Simulation summary

Calculations on ZrRhGa (P-62m) with GGA-PBE yield a D$_{calc}$ of 8.51 g/cm³, an energy above the lowest-energy combination of other phases of -33 meV atom⁻¹, an E$_{coh}$ of 5.68 eV per atom and a total DOS at the Fermi energy of 0.71 per eV per atom. When Co2Si (Pnma) is measured, the density is 7.28 g/cm³ (273 K). Calculations on Co2Si (Pnma) with GGA-PBE yield a D$_{calc}$ of 7.60 g/cm³, an energy above the lowest-energy combination of other phases of -21 meV atom⁻¹, an E$_{coh}$ of 5.31 eV per atom and a total DOS at the Fermi energy of 0.87 per eV per atom. With HSE06 hybrid DFT, we obtain for KY2CuSe4 (Cmcm) a calculated energy band gap of 1.7 eV. With r2SCAN meta-GGA, we obtain for the titanium manganese silicide Ti$_2$MnSi$_2$ (C2/m) a magnetization M of 0.0 μB/atom. Calculations on the rubidium silver bromide RbAg$_3$Br$_4$ (Pmn2$_1$) with r2SCAN meta-GGA yield a D$_{calc}$ of 4.52 g/cm³, an energy above the lowest-energy combination of other phases of 48 meV atom⁻¹ and an E$_{coh}$ of 2.63 eV per atom. Calculations on the calcium lanthanum titanium oxide CaLa$_2$TiO$_6$ (P2$_1$/c) with GGA-PBE yield a magnetization M of 0.0 μB/atom. Calculations on the zirconium sulfide Zr$_3$S$_4$ (Cmmm) with r2SCAN meta-GGA yield a bulk modulus K of 103 GPa. Calculations on CrSbO$_4$ (chromium antimonate) (Cmmm) with GGA-PBE yield a highest magnetic moment on any atom of 2.33 Bohr magnetons, a μ$_{0M}$ of 0.00 T and an energetic preference for ferromagnetism over the lowest-lying alternative ordering of -20 meV per magnetic atom.